Simulation summary

LAK with a full core hole on r2SCAN geometries gives an O atom (neighbours Ga at 1.87 Å (which has 5 O), Ga at 1.88 Å (3 O), In at 2.08 Å (5 O); 2.57 Å from the defect) at an O vacancy (charge 0; the missing O was bonded to 1 In and 2 Ga; nearest metals Ga at 1.6 Å, Ga at 1.6 Å, In at 2.9 Å, Ga at 3.1 Å and Zn at 3.1 Å) in amorphous In-Ga-Zn oxide (In:Ga:Zn = 1:2:1) (1 eV broadening, energy scale calibrated to ZnO's measured peak) (remark: not checked against measurements; a learned potential made the glass) a peak cross-section of the O K-edge absorption (1st of 3 peaks) of 1.02 Mb, a peak cross-section of the O K-edge absorption (2nd of 3 peaks) of 0.98 Mb and a peak cross-section of the O K-edge absorption (3rd of 3 peaks) of 0.31 Mb.

r2SCAN with half a core hole gives an O atom (neighbours Ga at 1.85 Å (which has 4 O), In at 2.16 Å (5 O), In at 2.24 Å (3 O); 3.08 Å from the defect) at an O vacancy (charge 0; the missing O was bonded to 3 In; nearest metals In at 1.6 Å, In at 2.2 Å, In at 2.6 Å, In at 2.8 Å and Ga at 3.0 Å) in a-In-Ga-O (cation ratio In:Ga = 3:1) (1 eV broadening, energy scale calibrated to ZnO's measured peak) (remark: not checked against measurements; a learned potential made the glass) a peak cross-section of the O K-edge absorption (1st of 3 peaks) of 1.07 Mb, a peak cross-section of the O K-edge absorption (2nd of 3 peaks) of 1.19 Mb and a peak cross-section of the O K-edge absorption (3rd of 3 peaks) of 0.50 Mb.

r2SCAN with half a core hole predicts that an O atom (of a hydroxyl; neighbours Zn at 1.94 Å (which has 4 O), Zn at 2.03 Å (4 O), Zn at 2.26 Å (4 O); H at 0.983 Å; 0.98 Å from the defect) at interstitial H (charge +1; as a hydroxyl; nearest metals Zn at 2.2 Å, Zn at 2.4 Å, Zn at 2.4 Å, Zn at 2.7 Å and In at 2.7 Å) in amorphous In-Zn oxide (In:Zn = 1:5) (1 eV broadening, energy scale calibrated to ZnO's measured peak) (remark: not checked against measurements; a learned potential made the glass; includes a lasting rearrangement of the glass) has a peak cross-section of the O K-edge absorption (1st of 2 peaks) of 1.31 Mb and a peak cross-section of the O K-edge absorption (2nd of 2 peaks) of 0.89 Mb.

LAK with a full core hole on r2SCAN geometries predicts that an O atom (neighbours Ga at 1.85 Å (which has 5 O), Ga at 1.87 Å (4 O), Ga at 2.06 Å (5 O)) in a-Ga-Zn-O (cation ratio Ga:Zn = 5:1) (defect-free, quenched sample 4, 1 eV broadening, energy scale calibrated to ZnO's measured peak) (remark: not checked against measurements; a learned potential made the glass) has a peak cross-section of the O K-edge absorption (1st of 3 peaks) of 1.13 Mb, a peak cross-section of the O K-edge absorption (2nd of 3 peaks) of 0.77 Mb and a peak cross-section of the O K-edge absorption (3rd of 3 peaks) of 0.51 Mb.

r2SCAN with a full core hole gives an O atom (neighbours Ga at 1.89 Å (which has 5 O), Zn at 2.02 Å (4 O), In at 2.04 Å (5 O)) in amorphous InGaZnO4 of low density (5.53 g/cm³) (defect-free, quenched sample 7, 1 eV broadening, energy scale calibrated to ZnO's measured peak) (remark: not checked against measurements; a learned potential made the glass) a peak cross-section of the O K-edge absorption (1st of 2 peaks) of 1.03 Mb and a peak cross-section of the O K-edge absorption (2nd of 2 peaks) of 0.70 Mb.

r2SCAN with half a core hole gives an O atom (neighbours Ga at 1.81 Å (which has 4 O), Zn at 1.96 Å (4 O), Zn at 2.08 Å (5 O)) in a-Ga-Zn-O (cation ratio Ga:Zn = 1:5) (defect-free, quenched sample 6, rearranged to a lower form, 1 eV broadening, energy scale calibrated to ZnO's measured peak) (remark: not checked against measurements; a learned potential made the glass) a peak cross-section of the O K-edge absorption (1st of 2 peaks) of 1.20 Mb and a peak cross-section of the O K-edge absorption (2nd of 2 peaks) of 0.63 Mb.

LAK with a full core hole on r2SCAN geometries predicts that an O atom (neighbours In at 2.14 Å (which has 6 O), In at 2.15 Å (5 O), In at 2.15 Å (6 O), In at 2.17 Å (6 O)) in a-In-Zn-O (cation ratio In:Zn = 5:1) (defect-free, quenched sample 7, rearranged to a lower form, 1 eV broadening, energy scale calibrated to ZnO's measured peak) (remark: not checked against measurements; a learned potential made the glass) has a peak cross-section of the O K-edge absorption (1st of 4 peaks) of 1.04 Mb, a peak cross-section of the O K-edge absorption (2nd of 4 peaks) of 0.63 Mb, a peak cross-section of the O K-edge absorption (3rd of 4 peaks) of 0.73 Mb and a peak cross-section of the O K-edge absorption (4th of 4 peaks) of 0.46 Mb.

LAK with a full core hole on r2SCAN geometries predicts that an O atom (neighbours Ga at 1.93 Å (which has 4 O), In at 2.23 Å (5 O), In at 2.24 Å (6 O), In at 2.31 Å (5 O)) in In-Ga-Zn oxide (amorphous, 3:1:2 metal atomic ratio) (defect-free, quenched sample 5, 1 eV broadening, energy scale calibrated to ZnO's measured peak) (remark: not checked against measurements; a learned potential made the glass) has a peak cross-section of the O K-edge absorption (1st of 2 peaks) of 1.09 Mb and a peak cross-section of the O K-edge absorption (2nd of 2 peaks) of 0.75 Mb.

r2SCAN with half a core hole gives an O atom (neighbours Ga at 1.79 Å (which has 4 O), Ga at 1.82 Å (4 O), Zn at 2.10 Å (5 O); 3.01 Å from the defect) at an O vacancy (charge +2; the missing O was bonded to 3 Ga; nearest metals Ga at 2.0 Å, Ga at 2.5 Å, Ga at 3.1 Å, Ga at 3.5 Å and Ga at 3.5 Å) in a-Ga-Zn-O (cation ratio Ga:Zn = 2:1) (1 eV broadening, energy scale calibrated to ZnO's measured peak) (remark: not checked against measurements; a learned potential made the glass) a peak cross-section of the O K-edge absorption (1st of 3 peaks) of 1.04 Mb, a peak cross-section of the O K-edge absorption (2nd of 3 peaks) of 1.20 Mb and a peak cross-section of the O K-edge absorption (3rd of 3 peaks) of 0.41 Mb.

r2SCAN with a full core hole predicts that an O atom (neighbours Zn at 1.94 Å (which has 4 O), Zn at 1.95 Å (5 O), In at 2.08 Å (6 O), In at 2.45 Å (6 O)) in In-Ga-Zn oxide (amorphous, 3:1:1 metal atomic ratio) (defect-free, quenched sample 6, 1 eV broadening, energy scale calibrated to ZnO's measured peak) (remark: not checked against measurements; a learned potential made the glass) has a peak cross-section of the O K-edge absorption (1st of 5 peaks) of 0.85 Mb, a peak cross-section of the O K-edge absorption (2nd of 5 peaks) of 0.78 Mb, a peak cross-section of the O K-edge absorption (3rd of 5 peaks) of 0.72 Mb, a peak cross-section of the O K-edge absorption (4th of 5 peaks) of 0.64 Mb and a peak cross-section of the O K-edge absorption (5th of 5 peaks) of 0.32 Mb.

LAK with a full core hole on r2SCAN geometries predicts that an O atom (neighbours In at 2.13 Å (which has 5 O), In at 2.29 Å (5 O), In at 2.32 Å (6 O), In at 2.33 Å (5 O); 2.4 Å from the defect) at an O vacancy (charge 0; the missing O was bonded to 3 In; nearest metals In at 1.9 Å, In at 1.9 Å, In at 2.5 Å, In at 3.0 Å and Ga at 3.4 Å) in In-Ga-Zn oxide (amorphous, 3:2:1 metal atomic ratio) (1 eV broadening, energy scale calibrated to ZnO's measured peak) (remark: not checked against measurements; a learned potential made the glass) has a peak cross-section of the O K-edge absorption (1st of 4 peaks) of 1.16 Mb, a peak cross-section of the O K-edge absorption (2nd of 4 peaks) of 0.58 Mb, a peak cross-section of the O K-edge absorption (3rd of 4 peaks) of 0.56 Mb and a peak cross-section of the O K-edge absorption (4th of 4 peaks) of 0.56 Mb.

r2SCAN with a full core hole gives an O atom (neighbours Ga at 1.85 Å (which has 4 O), Zn at 1.89 Å (4 O), In at 2.05 Å (5 O); 3.82 Å from the defect) at an O vacancy (charge +2; the missing O was bonded to 1 In and 2 Ga; nearest metals Ga at 1.7 Å, Ga at 2.1 Å, In at 2.8 Å, Zn at 3.0 Å and Ga at 3.4 Å) in In-Ga-Zn oxide (amorphous, 1:4:1 metal atomic ratio) (1 eV broadening, energy scale calibrated to ZnO's measured peak) (remark: not checked against measurements; a learned potential made the glass) a peak cross-section of the O K-edge absorption (1st of 5 peaks) of 0.87 Mb, a peak cross-section of the O K-edge absorption (2nd of 5 peaks) of 0.73 Mb, a peak cross-section of the O K-edge absorption (3rd of 5 peaks) of 0.61 Mb, a peak cross-section of the O K-edge absorption (4th of 5 peaks) of 0.68 Mb and a peak cross-section of the O K-edge absorption (5th of 5 peaks) of 0.69 Mb.

r2SCAN with a full core hole predicts that an O atom (of a hydroxyl; neighbours Ga at 1.87 Å (which has 4 O), In at 2.17 Å (6 O); H at 1.016 Å; 1.02 Å from the defect) at interstitial H (charge +1; as a hydroxyl; nearest metals Ga at 2.3 Å, In at 2.5 Å, Ga at 2.7 Å, Ga at 2.8 Å and In at 3.1 Å) in a-In-Ga-O (cation ratio In:Ga = 1:2) (1 eV broadening, energy scale calibrated to ZnO's measured peak) (remark: not checked against measurements; a learned potential made the glass) has a peak cross-section of the O K-edge absorption (1st of 2 peaks) of 0.75 Mb and a peak cross-section of the O K-edge absorption (2nd of 2 peaks) of 1.54 Mb.

r2SCAN with a full core hole gives an O atom (of a hydroxyl; neighbours In at 2.17 Å (which has 5 O), In at 2.19 Å (6 O); H at 0.991 Å; 0.99 Å from the defect) at interstitial H (charge +1; as a hydroxyl; nearest metals In at 2.4 Å, In at 2.7 Å, In at 2.8 Å, In at 2.9 Å and In at 3.3 Å) in a-In-Zn-O (cation ratio In:Zn = 2:1) (1 eV broadening, energy scale calibrated to ZnO's measured peak) (remark: not checked against measurements; a learned potential made the glass) a peak cross-section of the O K-edge absorption (1st of 2 peaks) of 1.05 Mb and a peak cross-section of the O K-edge absorption (2nd of 2 peaks) of 1.05 Mb.

r2SCAN with half a core hole predicts that an O atom (of a hydroxyl; neighbours Zn at 2.10 Å (which has 4 O), In at 2.21 Å (5 O), In at 2.28 Å (5 O); H at 1.007 Å; 1.01 Å from the defect) at interstitial H (charge +1; as a hydroxyl; nearest metals Ga at 2.5 Å, Zn at 2.6 Å, In at 2.7 Å, Zn at 2.8 Å and In at 3.0 Å) in In-Ga-Zn oxide (amorphous, 2:1:1 metal atomic ratio) (1 eV broadening, energy scale calibrated to ZnO's measured peak) (remark: not checked against measurements; a learned potential made the glass; includes a lasting rearrangement of the glass) has a peak cross-section of the O K-edge absorption (1st of 3 peaks) of 0.81 Mb, a peak cross-section of the O K-edge absorption (2nd of 3 peaks) of 1.34 Mb and a peak cross-section of the O K-edge absorption (3rd of 3 peaks) of 0.49 Mb.

r2SCAN with half a core hole gives an O atom (neighbours Ga at 1.85 Å (which has 4 O), Zn at 2.07 Å (5 O), Zn at 2.09 Å (4 O), Zn at 2.31 Å (5 O)) in a-Ga-Zn-O (cation ratio Ga:Zn = 1:2) (defect-free, quenched sample 3, 1 eV broadening, energy scale calibrated to ZnO's measured peak) (remark: not checked against measurements; a learned potential made the glass) a peak cross-section of the O K-edge absorption (1st of 3 peaks) of 1.00 Mb, a peak cross-section of the O K-edge absorption (2nd of 3 peaks) of 1.04 Mb and a peak cross-section of the O K-edge absorption (3rd of 3 peaks) of 0.77 Mb.